Simulation summary

## intermediate in the gas-phase formation of Al(C$_2$H$_5$)(CH$_3$)Cl and Al(C$_2$H$_5$)$_2$(CH$_3$) from Al(CH$_3$)$_2$Cl and Al(C$_2$H$_5$)$_3$ via ligand exchange, in the singlet state, with the new bonds and those yet to be cleaved
r2SCAN-D4//ωB97X-D3(BJ) results
remark: not checked against measurements
H − H(separated reactants) at 298 K: -97.9 kJ/mol

## the reactant complex of the gas-phase reaction Hf(CH3)2Cp2 + HOSiH2OSiH2OH → Hf(OSiH2OSiH2OH)(CH3)Cp2 + CH4, singlet; path: proton relay through the neighboring OH; second reactant: a molecular model of a pair of neighbouring silanols; surface modeled: silica
r2SCAN-D4//ωB97X-D3(BJ) results
remark: not checked against measurements
H − H(separated reactants) at 298 K: -27.4 kJ/mol

## the reactant complex of the gas-phase ligand exchange Ir(acac)(CO)2 + BCl3 → IrCl(CO)2 + BCl2OC(CH3)(CHC(CH3)(O)), singlet; acac: acetylacetonate
PBE0-D3(BJ)//ωB97X-D3(BJ) results
remark: not checked against measurements
H − H(separated reactants) at 298 K: -8.3 kJ/mol

## prereactive complex in the gas-phase abstraction reaction of MoF$_6$ with SiCl$_3$ forming MoF$_5$ and SiCl$_3$F, multiplicity = 2
PBE0-D3(BJ)//ωB97X-D3(BJ) results
remark: not checked against measurements
H − H(separated reactants) at 298 K: -6.5 kJ/mol